Calculated properties

According to r²SCAN on HSE06 geometries, the (Ti(Hf) + F(O)) complex in orthorhombic HfO2 (hafnium dioxide) [Pca21, No. 29] (charge +2, spin 1/2, on the O site with 3 Hf at a mean 2.10 Å, about C1 symmetry, nucleus: O with 1 Ti at 1.88 Å and 2 Hf at 2.26 to 2.51 Å, 2.23 Å from the atom with the most spin) (remark: the electron may be partly the host's own) has an eQV_zz/h at the ¹⁷O nucleus of -5.19 MHz and an integrated spin magnetization in the atom's Voronoi volume of 0.383 electrons.
According to ωB97X-D3(BJ), SnCl3I + HI → SnCl2I2 + HCl (gas-phase protonolysis) has a length of the reacting Sn–Cl bond in the first reactant of 2.28 Å, a Sn–Cl Mayer bond order in the first reactant (reacting bond) of 1.03, a Hirshfeld charge of Sn in the first reactant of 0.49 e, a length of the reacting H–I bond in the second reactant of 1.61 Å and a MBO of the reacting H–I bond in reactant 2 of 0.99.
According to HSE06 on r²SCAN geometries, an O atom (bonded to 3 In at 2.03 to 2.09 Å) in amorphous ternary oxide containing indium and gallium in a mole ratio of 2 to 1 (no defects, quench #5) (remark: such values missed their lab check; a learned potential made the glass) has a ¹⁷O QCC (C_Q) of 5.89 MHz.
At the r²SCAN+rVV10//rev-vdW-DF2 level, CH2CH2I adsorbed on Mo(110) precovered with 8.9 Cl per nm² (1.12 nm² cell) (remark: the same calculation in rev-vdW-DF2 missed its lab check on clean surfaces; the layer rearranges into a higher form than its reference, and a lower one may exist) shows an E_form (ref. CH4(g), HI(g), H2(g)) of 2.40 eV.
At the DD-r²SCAN level, P on Al's site in wurtzite AlN [P63mc] (net spin 0 μB at charge +2 and 1 μB at charge +1) (remark: one charge is never the lowest (negative U); such values missed their lab check) shows a Franck-Condon photoionization energy for electron release from charge +1 of 3.46 eV and a vertical emission energy for radiative capture of a hole by the defect in charge state +1 of 3.19 eV.
At the optB88-vdW//rev-vdW-DF2 level, the reaction Al(CH3)3* → Al(CH3)2* + CH3* on Al/Ni-terminated NiAl(110) precovered with 2.4 dmap per nm² (1.64 nm² cell, dmap: 1-dimethylamino-2-propoxide) (remark: the same calculation in rev-vdW-DF2 missed its lab check on clean surfaces' barriers; the layer has a lower arrangement that the search missed; the saddle has no imaginary mode on a rigid slab) shows an energy barrier for the surface reaction from the adsorbed initial state of 0.29 eV.
According to LAK on r²SCAN geometries, a Zn atom (bonded to 4 O; 3.63 Å from the defect) at an O vacancy (charge 0; the missing O was bonded to 4 Zn; nearest metals Zn at 1.6 Å, Zn at 1.8 Å, Zn at 1.8 Å, Zn at 2.9 Å and Zn at 3.1 Å) in amorphous In-Ga-Zn oxide (In:Ga:Zn = 1:3:6) (remark: such values missed their lab check; a learned potential made the glass) has a ⁶⁷Zn quadrupole coupling C_Q (eQV_zz/h) of -28.1 MHz.
According to DFT (r2SCAN), an O atom (bonded to 4 In; 2.93 Å from the defect) at an O vacancy (charge 0; the missing O was bonded to 3 In and 1 Zn; nearest metals In at 2.0 Å, In at 2.1 Å, In at 2.5 Å, Zn at 2.8 Å and In at 3.0 Å) in amorphous ternary oxide containing indium and zinc in a mole ratio of 2 to 1 (remark: such values missed their lab check; a learned potential made the glass; it may ionize in a larger cell) has a ¹⁷O QCC (C_Q) of 1.55 MHz and an asymmetry parameter of the nuclear quadrupole interaction of 0.85.